Relaxed structures from a DFT study of a Si vacancy near the interface of HfO2/SiO2 on Si0.75Ge0.25(001) strained to Si

They can include metastable forms and reference structures, such as a clean host or a free molecule. Learned potentials proposed many of the starting structures, and made any amorphous part.

A periodic cell (Ge44H8Hf66O260Si199, charge -2), relaxed in HSE06:
577
Lattice="10.8885 10.8885 0 -10.8885 10.8885 0 1.0626 -0.3853 38.1647" pbc="T T T"
O -2.548 8.097 0.133
O -8.026 13.616 0.061
O 2.881 13.6 0.086
O -2.58 19.027 0.13
Si -1.395 9.238 0.238
Si -6.836 14.721 0.249
Si -1.396 20.138 0.233
Si 4.054 9.335 0.302
Si -6.807 9.365 0.303
Si 4.071 14.711 0.256
Si 2.017 17.925 0.311
Si 1.622 1.714 0.358
Si -3.665 6.96 0.433
Si 1.985 6.98 0.358
Si 1.615 12.61 0.352
Si -3.673 17.865 0.418
Si -3.381 12.667 0.515
Si -1.743 14.434 0.504
Si -1.69 3.528 0.57
Si 7.56 12.655 0.566
Si 0.248 8.097 1.548
Si 0.258 19 1.505
Ge 5.597 8.171 1.648
Ge -8.044 10.915 1.575
Ge 2.829 10.909 1.563
Si -5.204 13.648 1.619
Si 3.082 16.36 1.647
Si 3.045 5.409 1.719
Ge -5.283 8.164 1.654
Si -2.372 10.91 1.653
Si 8.598 10.913 1.732
Si 5.713 13.633 1.65
Ge -2.576 16.261 1.738
Ge 0.122 2.703 1.847
Ge -2.561 5.361 1.762
Ge 0.077 13.634 1.774
Si 4.303 12.236 2.947
Si -6.575 12.261 2.947
Si -1.05 6.727 3.005
Si -9.378 9.486 2.98
Si 1.514 9.503 2.996
Ge -3.857 9.592 3.002
Ge 7.025 9.602 2.986
Ge 1.554 15.095 3.01
Si -1.075 17.662 2.958
Si -6.533 6.765 3.112
Si 4.329 6.785 3.108
Si -3.98 14.981 3.134
Ge 1.632 4.048 3.177
Si -3.922 4.052 3.179
Si -1.126 12.173 3.179
Si -0.972 1.217 3.313
Si -7.959 8.182 4.337
Ge -2.492 19.026 4.346
Ge -2.472 8.121 4.359
Si 2.907 8.178 4.382
Si -5.295 10.91 4.368
Si 5.619 10.919 4.392
Si -2.562 13.594 4.426
Ge 2.936 13.609 4.355
Si 0.195 16.394 4.444
Si -2.466 2.67 4.463
Si -5.215 5.449 4.522
Si 0.221 5.429 4.484
Si 5.631 5.458 4.518
Si 0.248 10.835 4.479
Ge -7.938 13.346 4.599
Si -10.419 10.781 4.666
Si -6.846 9.749 5.72
Si 1.55 17.767 5.738
Si -1.14 20.377 5.749
Si 1.567 6.826 5.766
Si 7.026 6.818 5.814
Si -3.887 6.859 5.839
Si -1.164 9.517 5.777
Si 4.278 9.539 5.769
Si 6.992 12.245 5.759
Si -3.97 12.283 5.755
Si 1.579 12.253 5.801
Si -6.609 14.946 5.784
Si -1.175 14.983 5.769
Si 4.255 14.99 5.779
Si -1.057 3.984 5.86
Si -8.727 11.538 6.382
Si -5.363 8.319 7.084
Ge -2.572 10.904 7.113
Ge 8.38 10.88 7.131
Si -5.29 13.622 7.149
Si 0.193 13.626 7.147
Ge 5.614 13.606 7.135
Ge 2.888 16.385 7.132
Si 0.402 2.522 7.177
Ge 2.901 5.435 7.16
Si -2.471 5.452 7.156
Ge 0.172 8.142 7.165
Si 5.648 8.187 7.164
Si 2.955 10.928 7.162
Si -2.504 16.352 7.169
Ge 0.16 19.04 7.187
Ge -9.365 9.835 8.275
Ge -6.858 12.258 8.319
Si -1.163 1.398 8.528
Ge -3.923 4.155 8.53
Si 4.298 6.807 8.524
Si -6.62 6.895 8.485
Si 7.001 9.542 8.543
Si -3.966 9.575 8.518
Ge 1.551 9.571 8.536
Si -1.179 12.264 8.498
Ge -3.931 14.99 8.509
Si 1.524 15.012 8.522
Si 1.499 4.098 8.557
Si -1.204 6.816 8.587
Si 4.281 12.266 8.572
Si -1.191 17.684 8.583
Ge -8.011 8.34 9.78
Si -5.33 10.99 9.805
Si 2.933 2.834 9.889
Si -5.311 5.53 9.893
Si 0.172 5.469 9.931
Si 5.609 5.466 9.929
Si -2.589 8.221 9.891
Ge 2.949 8.172 9.939
Si 8.342 8.191 9.931
Si 0.12 10.905 9.886
Si 5.677 10.921 9.918
Si 10.995 10.891 9.886
Ge -2.556 13.598 9.926
Ge 8.323 13.611 9.93
Si 2.925 13.698 9.872
Si 0.187 16.352 9.93
Si 1.516 1.422 11.083
Si 1.526 12.301 11.1
Si -3.947 6.863 11.242
Si -6.567 9.607 11.199
Si 1.538 17.794 11.225
Si -1.219 4.134 11.264
Si 1.529 6.822 11.313
Si 6.958 6.838 11.257
Si -1.242 9.566 11.31
Si 4.356 9.565 11.265
Si 9.665 9.566 11.335
Si -3.97 12.244 11.317
Si -1.207 15.013 11.257
Si 4.275 15.045 11.31
Si 4.272 4.137 11.35
Si 6.971 12.254 11.38
Ge 0.143 2.673 12.517
Ge -7.971 11.021 12.462
Ge 2.931 11.007 12.472
Ge 0.146 13.562 12.519
Si 0.165 8.208 12.648
Si 2.939 16.494 12.625
Ge -2.599 5.507 12.651
Si 2.949 5.56 12.697
Ge -5.259 8.23 12.685
Ge 5.663 8.197 12.733
Si -2.613 10.893 12.738
Si -5.258 13.64 12.732
Si 5.619 13.654 12.725
Ge -2.58 16.378 12.664
Si 0.176 19.091 12.65
Si 8.306 10.883 12.783
Si -9.275 9.618 13.839
Si 1.609 9.616 13.844
Ge 1.541 15.016 13.824
Ge 1.531 4.092 13.864
Si -1.187 6.873 14.041
Si -6.638 12.24 14.034
Si -1.169 12.219 14.017
Si 4.248 12.249 14.036
Si 9.74 12.227 14.043
Si -1.176 17.758 14.047
Si -6.686 6.943 14.142
Si -3.932 15.008 14.127
Si 6.949 15.018 14.118
Si 4.207 6.935 14.179
Ge -3.894 9.543 14.297
Ge 7.004 9.542 14.331
Si 2.609 2.515 15.205
Si -0.02 5.23 15.193
Si 2.599 13.429 15.181
Si -0.008 16.115 15.191
Si 0.522 0.198 15.27
Si -2.217 2.992 15.284
Si -7.661 8.797 15.31
Si 3.227 8.801 15.318
Si 0.511 11.099 15.254
Si -2.209 13.875 15.283
Si -5.075 5.781 15.411
Si 5.825 5.774 15.427
Si -5.867 10.443 15.352
Si 5.02 10.452 15.36
Si 8.226 7.847 15.608
Si -2.674 7.853 15.595
O 1.536 1.396 15.727
O 1.503 12.325 15.685
O -1.123 4.129 15.772
O -1.096 14.996 15.764
O -3.863 6.776 15.869
O 7.046 6.76 15.883
H 0.726 5.845 16.313
H 0.748 16.711 16.313
O 3.027 14.201 16.55
O 3.043 3.3 16.565
O -2.745 13.113 16.635
O 8.127 13.122 16.634
O 0.287 10.294 16.679
O 0.283 21.157 16.684
O 2.451 8.683 16.799
H -5.621 10.862 16.764
H 5.251 10.881 16.77
O 5.123 16.286 16.846
O 2.457 19.559 16.796
O 5.129 5.394 16.859
O -2.027 8.08 17.105
O -2.012 18.969 17.114
Si 1.252 9.398 17.64
Si 1.261 20.272 17.643
Si 2.571 3.396 18.099
Si -3.04 13.609 18.138
Si 7.845 13.616 18.139
Si 2.568 14.285 18.089
O -4.443 14.414 18.09
O 6.443 14.424 18.097
O 1.052 4.001 18.223
O -0.863 5.939 18.177
O 1.05 14.884 18.225
O -0.86 16.822 18.174
Si 5.299 4.648 18.264
Si -1.123 7.528 18.336
O 0.3 8.292 18.345
Si 5.295 15.547 18.256
Si -1.111 18.411 18.343
O 0.316 19.166 18.358
O -1.683 3.494 18.625
O -1.685 14.379 18.629
O 2.649 12.815 18.733
O 3.806 4.232 18.773
Si -0.403 4.506 18.788
O -8.942 10.28 18.811
O 1.936 10.285 18.816
O -8.242 12.818 18.752
O 3.802 15.122 18.761
Si -0.404 15.39 18.791
O -3.397 12.377 19.102
O 7.491 12.382 19.102
O -4.972 5.583 19.441
O 5.928 5.571 19.446
Si -8.85 11.652 19.661
Si 2.04 11.66 19.658
O -1.881 7.774 19.785
O -1.875 18.655 19.789
O 0.533 1.257 20.045
O 0.539 12.162 20.047
O -4.234 10.082 20.133
O 6.649 10.085 20.133
O -0.19 4.714 20.369
Si -3.365 11.442 20.4
Si 7.517 11.445 20.4
O -0.19 15.602 20.371
O -1.779 11.137 20.634
O 9.101 11.135 20.638
Si -4.527 5.191 20.948
O -7.989 11.471 21.015
O 2.905 11.479 21.009
Si -4.523 16.075 20.956
Si -0.515 1.025 21.22
O -3.086 4.538 21.24
Si -0.51 11.918 21.22
O -3.084 15.424 21.252
Si -1.706 7.989 21.381
Hf -4.903 8.795 21.445
Hf 5.987 8.795 21.445
Si -1.703 18.877 21.384
O -5.628 15.053 21.596
O 5.259 15.057 21.59
O -4.531 6.659 21.662
O 6.359 6.657 21.664
O 3.232 5.766 21.834
O -0.551 8.943 21.799
O -3.843 12.111 21.784
O 7.038 12.115 21.783
O 3.23 16.657 21.834
O -0.549 19.832 21.799
Hf -1.193 4.461 21.975
Hf -1.19 15.35 21.98
O -0.869 2.41 22.064
O -6.744 8.233 22.053
O 4.146 8.232 22.051
O -0.867 13.299 22.068
O -1.59 6.571 22.221
O -3.056 8.555 22.199
O 7.834 8.554 22.198
O -1.587 17.46 22.227
O 2.837 3.154 22.331
O 1.549 7.714 22.316
O 2.837 14.044 22.33
O 1.548 18.602 22.318
Si 3.871 4.375 22.354
Si 3.871 15.266 22.352
O 0.15 0.28 22.5
Si 3.007 7.195 22.538
O 0.156 11.169 22.496
Si 3.006 18.084 22.539
O -5.479 10.254 22.733
O 5.412 10.252 22.734
Hf -7.77 11.927 22.919
Hf 3.118 11.929 22.916
O 0.373 4.802 23.309
Hf 0.692 9.24 23.298
O 0.375 15.691 23.312
Hf 0.69 20.129 23.3
O -8.3 9.966 23.445
O 2.591 9.967 23.441
Hf -3.326 6.628 23.481
Hf -3.326 17.518 23.483
Hf -4.321 11.737 23.674
Hf 6.567 11.737 23.674
O -6.015 12.816 23.73
O 4.871 12.815 23.731
O 1.576 1.821 23.882
O 1.578 12.711 23.882
O 3.828 4.604 24.009
O -4.431 5.004 23.988
O 3.828 15.493 24.007
O -4.431 15.893 23.99
Hf -0.461 1.545 24.113
O -2.048 4.863 24.107
Hf -0.459 12.433 24.113
O -2.047 15.752 24.109
O 3.338 7.213 24.209
O -5.019 7.601 24.216
O 5.869 7.601 24.216
O -2.492 12.867 24.164
O 8.395 12.868 24.163
O 3.337 18.102 24.21
Hf 1.832 3.83 24.336
Hf -6.451 9.195 24.288
Hf 4.438 9.195 24.288
Hf 1.834 14.719 24.338
O 0.563 7.829 24.826
O 0.563 18.718 24.828
Hf -0.476 6.031 24.887
O -2.174 7.433 24.942
O -0.252 10.612 24.898
O 10.635 10.614 24.901
Hf -0.476 16.921 24.89
O -2.174 18.322 24.944
O -4.671 10.152 25.049
O 6.217 10.153 25.05
Hf 5.032 5.913 25.157
O -7.18 11.209 25.24
O 3.709 11.207 25.243
Hf -3.401 14.493 25.178
Hf 7.487 14.493 25.179
Hf 5.033 16.8 25.156
O 0.108 3.06 25.423
O 0.11 13.947 25.424
O 1.365 5.482 25.613
O 1.365 16.371 25.616
O -4.327 12.563 25.68
O 6.562 12.563 25.68
Hf -6.363 13.066 25.866
Hf 4.526 13.063 25.868
O 2.705 3.003 26.051
O 2.706 13.892 26.052
O -5.315 14.889 26.095
O 5.573 14.888 26.094
Hf 2.148 7.31 26.176
O -7.185 8.768 26.19
O 3.703 8.765 26.19
Hf 2.149 18.2 26.175
O -4.196 6.257 26.495
O 6.69 6.26 26.496
O 3.744 6.018 26.673
O -2.281 9.758 26.682
O 8.606 9.759 26.684
O 3.744 16.906 26.671
O -1.109 5.991 26.766
O -1.11 16.88 26.767
Hf -2.592 7.569 26.944
Hf 8.296 7.571 26.946
Hf -4.065 10.637 26.911
Hf 6.821 10.636 26.913
O 1.457 0.765 27.024
O 1.278 9.112 27.041
Hf -0.362 10.419 26.955
Hf 10.525 10.421 26.957
O 1.459 11.652 27.023
O 1.278 20.002 27.041
O -2.91 3.743 27.073
Hf -7.87 10.461 27.083
Hf 3.019 10.458 27.085
O -2.91 14.635 27.072
O -0.96 1.449 27.21
O -0.959 12.335 27.208
Hf 0.934 2.702 27.325
Hf 0.936 13.59 27.326
O -6.198 11.781 27.511
O 4.694 11.777 27.513
O -4.388 8.82 27.722
O 6.5 8.819 27.727
Hf -4.38 4.906 28.065
Hf -4.382 15.798 28.064
O 1.938 6.892 28.231
O -0.919 7.922 28.186
O 1.942 17.783 28.232
O -0.918 18.813 28.185
O -3.63 12.022 28.337
O 7.26 12.02 28.339
O -0.506 3.906 28.362
O -0.505 14.794 28.359
O 2.24 3.774 28.482
Hf -2.018 13.378 28.543
Hf 8.872 13.377 28.55
O 2.241 14.664 28.482
O -5.981 14.564 28.637
O 4.909 14.559 28.637
Hf 3.376 5.459 28.662
O -2.867 6.163 28.709
Hf 3.376 16.349 28.658
O -2.868 17.056 28.711
Hf -0.934 5.847 28.915
Hf -0.935 16.736 28.913
O -5.673 6.39 29.006
O 5.214 6.391 29.011
O -8.117 9.709 29.046
O 2.772 9.705 29.047
O -0.267 10.317 29.032
O 10.62 10.318 29.034
Hf 0.827 8.497 29.147
Hf 0.827 19.388 29.146
Hf -5.294 12.76 29.368
Hf 5.598 12.759 29.37
O 0.917 1.859 29.524
O 0.924 12.747 29.521
Hf -5.12 8.327 29.556
Hf 5.771 8.328 29.564
O -3.589 14.345 29.571
O 7.3 14.343 29.576
O -5.48 10.481 29.815
O 5.409 10.476 29.817
O -7.161 12.388 30.055
O 3.732 12.384 30.058
O 0.176 6.919 30.273
O 0.178 17.808 30.27
Hf 2.353 2.96 30.369
O -1.619 12.745 30.424
O 9.265 12.742 30.432
Hf 2.362 13.847 30.367
O 2.888 5.092 30.54
O -3.509 8.2 30.537
O 7.383 8.216 30.545
O 2.901 15.975 30.539
Hf -7.273 10.36 30.695
Hf 3.616 10.354 30.698
Hf 0.007 11.36 30.748
Hf 10.893 11.359 30.754
O -1.341 4.629 30.922
O -1.338 15.52 30.914
O -6.47 8.475 31.059
O 4.42 8.473 31.067
O 0.893 9.34 31.051
O 0.893 20.23 31.051
O -5.034 13.371 31.404
O 5.86 13.362 31.409
Hf -2.957 14.116 31.566
Hf 7.932 14.109 31.576
O 1.947 0.827 31.763
O 1.065 3.665 31.834
O 1.948 11.712 31.761
O 1.071 14.555 31.826
Si -0.304 4.474 32.141
Si -3.17 8.39 32.103
Si 7.722 8.394 32.113
Si -0.299 15.363 32.132
O 3.514 3.371 32.22
O -3.814 4.904 32.25
O 3.522 14.256 32.228
O -3.814 15.798 32.238
Hf 0.278 7.848 32.324
Hf 0.28 18.736 32.321
O 2.404 7.194 32.433
O -1.711 7.828 32.354
O -1.007 10.974 32.437
O 9.886 10.976 32.448
O 2.408 18.082 32.42
O -1.709 18.713 32.355
O -3.414 9.935 32.478
O 7.481 9.934 32.508
Hf 2.521 5.167 32.635
Hf 2.527 16.056 32.629
Si -6.056 13.47 32.679
Si 4.838 13.46 32.684
O 0.359 5.792 32.78
O -3.073 12.575 32.783
O 7.821 12.573 32.802
O 0.362 16.68 32.773
O -4.373 7.572 32.919
O 6.515 7.573 32.92
O -7.676 9.821 32.861
O 3.206 9.815 32.868
O -6.636 11.984 33.019
O 4.254 11.974 33.017
O 4.74 5.937 33.104
Hf -6.827 7.934 33.136
Hf 4.057 7.932 33.15
Si -2.475 11.12 33.09
Si 8.423 11.121 33.114
O 4.743 16.824 33.111
O -1.115 3.567 33.247
Si -8.146 11.344 33.158
Si 2.742 11.34 33.155
O -1.11 14.453 33.235
Si -4.498 5.923 33.264
Si 6.388 5.923 33.256
O 5.448 14.15 34.023
O -5.458 14.178 34.014
O 0.298 8.695 34.108
O 0.301 19.588 34.102
O 1.923 0.763 34.471
O 1.923 11.655 34.467
O 2.46 5.178 34.586
O 2.45 16.073 34.578
O -3.686 5.825 34.669
O -2.625 10.936 34.706
O 8.288 10.937 34.733
O -3.687 16.71 34.66
Si -0.894 3.407 34.915
Si -0.892 14.297 34.903
O 3.435 7.572 34.998
O 3.423 18.476 34.977
O 0.634 2.861 35.233
O 0.638 13.752 35.228
O -1.248 4.883 35.446
O -1.615 7.434 35.409
O -2.081 13.358 35.414
O 8.81 13.36 35.441
O -1.251 15.774 35.43
O -1.616 18.328 35.396
O 3.492 2.502 35.477
Si -0.122 8.108 35.548
O 3.506 13.382 35.485
Si -0.127 19.008 35.543
Si 1.963 1.928 35.615
Si -2.391 6.034 35.646
Si 2.455 6.412 35.632
Si 1.969 12.82 35.608
Si 5.133 13.635 35.561
Si -5.774 13.659 35.552
Si -2.392 16.927 35.633
Si 2.449 17.315 35.613
Si -3.075 12.105 35.73
O -4.683 12.438 35.661
O 6.225 12.415 35.695
Si 7.838 12.094 35.77
O 0.947 6.945 35.87
O 0.943 17.845 35.87
O -0.05 9.166 36.799
O 5.46 14.63 36.804
O -5.449 14.653 36.796
O -0.066 20.07 36.79
O 1.87 1.236 37.065
O 2.829 5.822 37.096
O -3.012 5.96 37.134
O 1.881 12.122 37.056
O 2.852 16.735 37.069
O -3.015 16.863 37.12
H 5.718 9.509 37.225
O -2.758 11.64 37.224
H -5.093 9.543 37.253
O 8.175 11.637 37.267
H -0.2 14.475 37.34
H -0.134 3.544 37.401
O 4.024 7.814 38.04
O -6.847 7.874 37.978
